Compound & Space group & Functional & Remark & Formation energy [eV per atom] \\
\hline
ordered In$_{0.25}$Ga$_{0.75}$P & R3m & PET-OMat-S (machine-learned potential) & - & -0.35 \\
ordered Ba$_{3}$Mo$_{0.5}$W$_{0.5}$O$_{6}$ & R-3 & PBEsol & - & -2.67 \\
ordered Sr$_{0.75}$Ca$_{0.25}$O & P-43m & r2SCAN & - & -2.81 \\
Sc2SnS & R-3m & PBEsol & - & -1.33 \\
Ti$_{2}$AlSiGe & Imm2 & r2SCAN & - & -0.52 \\
Ta$_{2}$Mn$_{3}$Be & R-3m & OFR2 & - & -0.25 \\
KZrAsO$_{5}$ & C2/c & AM05 & - & -2.19 \\
ordered Ta$_{0.5}$Nb$_{0.5}$PtS$_{3}$Se & Cm & TPSS & doubtful: it includes the strain energy of another functional's geometry & -0.54 \\
Sr$_{2}$Al$_{3}$Ge & R-3m & OFR2 & doubtful: it includes the strain energy of another functional's geometry & -0.36 \\
Al2SnGeSe3S & Cm & OFR2 & - & -0.59 \\
HfCuSn & P4/nmm & optPBE-vdW & - & -0.17 \\
In5P4Sb & I-4 & LDA & doubtful: it includes the strain energy of another functional's geometry & -0.18 \\
ordered Cd$_{0.5}$Hg$_{0.5}$O & P6$_{3}$/mmc & vdW-DF2 & - & -0.82 \\
In2AlNP2 & P3m1 & BLYP & doubtful: it includes the strain energy of another functional's geometry & -0.30 \\
Ba2OsH6 & Fm-3m & r2SCAN & - & -0.65 \\
Al$_{4}$BNP$_{4}$ & R3m & LDA & - & -0.53 \\